Calculated properties

Task: estimate the rVV10 result for InGeO₃ (space group P3̄1m, #162).
Answer: orientationally averaged effective hole mass (harmonic average) 0.827 mₑ, shear modulus (VRH average) 38.34 GPa, Hill-averaged Young's modulus 101.6 GPa, C11 189.8 GPa and C12 75.46 GPa

Task: estimate the HSE06 result for Zn₂Ge₂Bi₃As (space group C2, #5).
Answer: lowest Γ-point phonon frequency excluding acoustic modes (imaginary reported as negative) 38.43 cm^-1

Task: estimate the LDA (VWN) result for MgSi (space group Cmcm, #63).
Answer: DOS within ~0.2 eV of EF 0.355 states/eV per atom and average vF 7.630 10⁵ m/s

Q: What does N12 give for ScWB2 (space group Amm2)?
A: The mean atomic volume is 11.1 Å3/atom.

Q: What does HSEsol give for ScSb2 (space group I4/mcm)?
A: The DOS within ~0.2 eV of EF is 0.483 states/eV per atom.

Task: estimate the PBE0-1/3 result for As₄S₅ (space group P2₁/m, #11) (2 GPa).
Answer: calculated lowest direct bandgap 3.803 eV

Q: What does optB88-vdW give for Rb₂PdF₂Br₂ (space group Pmm2, #25)?
A: The me* is 1.07 mₑ.

Task: estimate the PBEsol result for ordered Sn₀.₅Si₀.₃₇₅Ge₀.₁₂₅ (space group Cm, #8).
Answer: bulk elastic modulus 59 GPa

Q: What does MACE-MPA-0 (machine-learned potential) give for Ba3HfTi2O9 (space group P-3m1)?
A: The mean atomic volume is 13.7 Å3/atom.

Q: What does LDA give for ZnPb3O4 (space group Pmm2) (on the lattice of ZnSn3O4)?
A: The calculated band-gap energy is 1.15 eV.

Q: What does PBEsol give for NaCd2GaSe4 (space group Pmn21) (remark: doubtful)?
A: The average high-frequency dielectric constant is 6.433 and the static refractive index n(0) averaged over directions is 2.536.

Task: estimate the r2SCAN result for Ca₆SeSTe₄ (space group C2/m, #12).
Answer: heat of formation -2.05 eV per atom